{"formula": "gallium monoarsenide (GaAs)", "case": "complex of a Cu-for-Ga substitution and antisite As on the Ga sublattice (Cu_Ga–As_Ga), charge 0, atom: As with 4 As at 2.49 to 2.50 Å, part of the defect", "xc": "r2SCAN ΔSCF", "remark": "such values missed their lab check; one k-point can split like atoms by about 0.3 eV", "initial-state As 3d binding-energy shift with respect to the pristine crystal [eV]": 2.01}
{"formula": "hydroxyl-terminated β-Ga2O3(010), 5.8 terminal OH and 5.8 bridging OH per nm²", "case": "reaction O-H* + Ta(NMe2)5 → O-Ta(NMe2)4* + HNMe2 (first ligand exchange), surface supercell of 1.37 nm²", "xc": "rev-vdW-DF2//r2SCAN+rVV10", "remark": "not checked against measurements", "ΔE_ads before reaction (negative if bound) [eV]": -0.88, "E(separated products, best site found) − E(separated reactants) [eV]": -1.21}
{"formula": "uncoated NiAl(110) substrate", "case": "ordered monolayer of the amine C4H11N (R-NH2 → RNH2*, R = butyl), molecules packed at 4.33 per nm², 1 to a cell", "xc": "r2SCAN+rVV10 on rev-vdW-DF2 geometries", "remark": "this kind of calculation missed its lab check; such changes were mostly too negative", "Φ_coated − Φ_uncoated [eV]": -3.04}
{"formula": "reaction Ru(acac)3* → Ru(CH3C(O)CC(CH3)O)(acac)2* + H* on Al-terminated RuAl(100) precovered with 4.3 C2H5 per nm²", "case": "1.61 nm² cell, acac: acetylacetonate", "xc": "rev-vdW-DF2", "carbon-hydrogen distance in the activated complex (bond being broken) [Å]": 1.66, "magnitude of the TS imaginary frequency with the slab atoms held fixed [cm⁻¹]": 1310, "net adsorbate charge at the transition state from Bader analysis [e]": -2.86, "ΔE_ZPE‡ for the forward reaction [eV]": -0.19}
{"formula": "amorphous gallium-zinc oxide (5:1 Ga:Zn)", "case": "Ga atom (bonded to 5 O; 3.93 Å from the defect) at an O vacancy (charge 0; the missing O was bonded to 3 Ga; nearest metals Ga at 1.5 Å, Ga at 1.7 Å, Ga at 2.4 Å, Ga at 3.1 Å and Ga at 3.4 Å)", "xc": "LAK on r2SCAN geometries", "remark": "such values missed their lab check; a learned potential made the glass", "C_Q(⁷¹Ga) [MHz]": -27.8}
{"formula": "unsupported (0001) nanosheet of 7 cation layers taken from the wurtzite polymorph of ZnO (P6_3mc)", "case": "2×2 cell, with 2 × (OH⁻ added on the positive face and H⁺ added on the negative face), doped with 1 Ga for Zn and 1 N for O per 36 Å² cell, dopants in the outermost cation layer at the polarization's positive face", "xc": "r2SCAN+rVV10", "remark": "not checked against measurements", "mean change on doping in the bond vectors of cation layer 1, counted from the polarization's positive face [Å]": 0.52, "mean change on doping in the bond vectors of cation layer 2, counted from the polarization's positive face [Å]": 0.12, "mean change on doping in the bond vectors of cation layer 3, counted from the polarization's positive face [Å]": 0.04, "mean change on doping in the bond vectors of cation layer 4, counted from the polarization's positive face [Å]": 0.01, "mean change on doping in the bond vectors of cation layer 5, counted from the polarization's positive face [Å]": 0.01, "mean change on doping in the bond vectors of cation layer 6, counted from the polarization's positive face [Å]": 0.00}
{"formula": "F monomer on Pt(111)", "xc": "transition-state theory on RPBE with r2SCAN+rVV10's prefactor", "remark": "the same calculation in r2SCAN+rVV10 missed its lab check on barriers; the program warned about an electronic state", "hop frequency per pathway in the easiest direction at 25 °C [s⁻¹]": 2.2e+08, "hop frequency per pathway in the easiest direction at 100 °C [s⁻¹]": 1.5e+09, "hop frequency per pathway in the easiest direction at 250 °C [s⁻¹]": 1.3e+10, "hop frequency per pathway in the easiest direction at 400 °C [s⁻¹]": 4.5e+10}
{"formula": "reconstructed amorphous InGaZnO4 with OH, then OH replaced by Cl at 3.4 per nm²", "case": "recoil ejection of InCl from the surface, whole InCl group kicked along the outward surface normal, 4 In–O bonds to the surface, group's In atom 1.89 Å below the topmost atom, 1.16 nm² cell, 0 K", "xc": "r²SCAN", "remark": "a learned potential made the glass", "⟨d(In-O)⟩ to the surface before the kick [Å]": 2.15, "intragroup In-Cl bond length before the kick [Å]": 2.41, "net charge of the group from Bader analysis before the impulse [e]": 1.24, "q_Bader of the kicked In (before the kick) [e]": 1.89, "average net atomic charge (Bader) per O atom bonded to it before the recoil is applied [e]": -1.29}
{"formula": "bixbyite In2O3", "sg": "Ia-3", "case": "Mo on In's site next to interstitial F, charge 0, spin 1, on the In site with 6 O at a mean 2.19 Å, about C1 symmetry, nucleus: In with 6 O at 2.13 to 2.22 Å, 3.35 Å from the atom with the most spin", "xc": "DD-PBE0 on HSE06 geometries", "remark": "the sign means little, as η is near 1", "e²Qq/h of ¹¹⁵In [MHz]": 127}
{"formula": "amorphous In-Zn oxide (In:Zn = 2:1)", "case": "O atom (bonded to 4 In; 3.24 Å from the defect) at interstitial H (charge -1; as H on metal; nearest metals Zn at 1.7 Å, In at 1.9 Å, Zn at 2.8 Å, Zn at 3.0 Å and Zn at 3.4 Å)", "xc": "r²SCAN", "remark": "not checked against measurements; a learned potential made the glass; usually not the lowest form at this charge; includes a lasting rearrangement of the glass; without the cell's charged background, about 0.2 eV higher per unit of positive charge; with the core hole its sign may differ", "initial-state O 1s core-level shift (CLS) from the mean O binding energy in the defect-free film [eV]": 0.20, "initial-state ΔBE(O 1s) vs. the same atom without the defect [eV]": -0.03}
{"formula": "hafnium(IV) carbide (HfC)", "sg": "Fm-3m", "case": "B interstitial defect (B_i), lowest-energy site, B coordinated by 3 C and 1 Hf, B from B2H6 with H2 as by-product", "xc": "r²SCAN", "remark": "not checked against measurements", "dissolution energy neglecting zero-point vibrations [eV]": 3.09, "heat of solution with zero-point correction [eV]": 2.77}
{"formula": "rock-salt Zn0.67Mg0.33O with 4.17% Hf substitution and 4.17% compensating cation vacancies (both per cation site)", "case": "zero stress, one Zn28Mg16Hf2O48 special quasirandom structure (SQS)", "xc": "r2SCAN+rVV10", "Zn effective coordination number": 5.7, "average bond distance of Zn to its bonded neighbors [Å]": 2.112, "Mg effective coordination number": 5.9, "average bond distance of Mg to its bonded neighbors [Å]": 2.105, "Hf effective coordination number": 5.8, "average bond distance of Hf to its bonded neighbors [Å]": 2.088}